| Compound | System | Method | Remark | Result |
|---|---|---|---|---|
| amorphous HfO2 with 6.7 OH groups/nm² | S atom (bonded to H and C, and to Hf of the surface) of intact adsorbed HexSH, surface coverage 0.84 nm⁻² | HSE06 ΔSCF on r2SCAN+rVV10 geometries | its lab check passed, but had no case like this; one small patch, and a learned potential made the glass | S 2p3/2 binding energy (referenced to the vacuum level of the adsorbate-free surface, calibrated to one measured line) 168.15 eV |
| amorphous SiO2 with 4.1 OH groups/nm² | S atom (bonded to O and Si of the surface) of adsorbed atomic S, surface coverage 0.69 nm⁻² | PBEsol ΔSCF on r2SCAN+rVV10 geometries | its lab check passed, but had no case like this; one small patch, and a learned potential made the glass; the surface is metastable, as it has a lower form; a bond of the surface opens | S 2p3/2 binding energy (referenced to the vacuum level of the adsorbate-free surface, calibrated to one measured line) 169.79 eV |
| Ir(111) with one fcc-bound O atom per four top-layer Ir atoms (2×2 periodicity) | S atom (bonded to 2 O, and to O of the surface) of intact adsorbed SO2, surface coverage 0.98 nm⁻² | RPBE ΔSCF on r2SCAN+rVV10 geometries | a bond of the surface opens | sulfur 2p3/2 electron binding energy below the Fermi level after calibration against a single experimental peak 165.50 eV |
| Ru(0001) with one hcp-bound O atom per four top-layer Ru atoms (2×2 periodicity) | S atom (bonded to H and C, and to Ru of the surface; donating an H bond to O) of intact adsorbed HexSH, surface coverage 0.99 nm⁻² | PBEsol ΔSCF on r2SCAN+rVV10 geometries | its lab check passed, but had no case like this | sulfur 2p3/2 electron binding energy below the Fermi level after calibration against a single experimental peak 163.32 eV |